Calculated properties

## bare Ru(0001), ordered monolayer of the phosphonic acid C11H25O3P (R-PO(OH)2 → RPO3H* + ½ H2, R = undecyl), 3.97 molecules per nm², 1 per cell
optB88-vdW on rev-vdW-DF2 geometries results
remark: this kind of calculation missed its lab check; such changes were mostly too negative; noisy by about 0.05 eV
work-function modification Δϕ due to the coating: -2.46 eV

## two-atom system of uncharged Ga and Tc in free space, lowest-lying state found, central collision (b = 0), energy in the centre-of-mass frame
scalar-relativistic MP2 results
remark: not checked against measurements
r_min(E = 1 eV): 1.875 angstrom
r_min(E = 3 eV): 1.760 angstrom
r_min(E = 10 eV): 1.567 angstrom
r_min(E = 30 eV): 1.345 angstrom
r_min(E = 100 eV): 1.075 angstrom
r_min(E = 300 eV): 0.837 angstrom

## tetragonal CuAl2 (copper dialuminide) (I4/mcm), migration of the B interstitial, along the slowest direction, in the (001) plane
PBEsol + harmonic transition-state theory on rescaled r2SCAN geometries and vibrations results
remark: not checked against measurements
common logarithm of the diffusion constant in m² s⁻¹ at 100 °C: -28.0
common logarithm of the diffusion constant in m² s⁻¹ at 400 °C: -18.4
common logarithm of the diffusion constant in m² s⁻¹ at 800 °C: -13.9
activation energy for diffusion from the Arrhenius slope at 400 °C: 1.60 eV
base-10 logarithm of the Arrhenius prefactor for diffusion in m²/s at 400 °C: -6.4

## SiF3 adsorbed on the (110) facet of tetragonal-phase MoSi2 terminated by molybdenum and silicon
r2SCAN+rVV10//rev-vdW-DF2 results
remark: the same calculation in rev-vdW-DF2 missed its lab check
E_form (ref. HF(g), SiH4(g), H2(g)): -5.14 eV

## MoP (P-6m2), free-standing 1.75 nm thick (0001) film, 11 atomic layers, both faces Mo-terminated, with 5.5 H atoms/nm² adsorbed in an ordered layer on the top face, 300 K, current along [11-20]
PBEsol + non-self-consistent spin-orbit coupling on rescaled r2SCAN geometries results
remark: not checked against measurements
conductance per unit width in the ballistic limit (Fermi energy shifted by -0.2 eV): 12.8 G₀/nm
conductance per unit width in the ballistic limit (Fermi energy shifted by -0.1 eV): 11.9 G₀/nm
conductance per unit width in the ballistic limit (Fermi energy shifted by +0.1 eV): 11.5 G₀/nm
conductance per unit width in the ballistic limit (Fermi energy shifted by +0.2 eV): 11.8 G₀/nm

## alpha-aluminium oxide (R-3c), N-for-O substitution (N_O), charge 0, spin 1/2, about C2 symmetry, nucleus: Al with 6 O at 1.85 to 2.02 Å, 4.69 Å from the atom with the most spin, mean of 2 alike
r2SCAN on HSE06 geometries results
quadrupole coupling constant C_Q(²⁷Al): 2.53 MHz
site spin magnetisation (Voronoi-cell integration): 0.003 electrons

## baddeleyite-type hafnium dioxide, S-for-O substitution (S_O), charge 0, on the O site with 3 Hf at 2.04 to 2.14 Å, atom: Hf with 6 O at 2.04 to 2.34 Å and 1 S at 2.37 Å, 2.4 Å from the defect
r2SCAN results
net Bader charge on Hf in the ground state: 2.54 e
change in Hf Bader charge relative to the perfect crystal: -0.11 e

## HF-aided aqueous reaction of water with the SiO2 model cluster Si(OSiH3)F2-OSiH3 that breaks the Si–O bond, 3 added explicit waters, c(etchant) = 1 mol/L, along the associative path
ωB97M-V/SMD//B3LYP-D4 results
remark: this method missed its lab check; in ωB97M-V/SMD it lies below a neighboring minimum, so is no barrier from that side
ΔG(TS3, H transfer) vs. separated reactants at 25 °C: 56.7 kJ/mol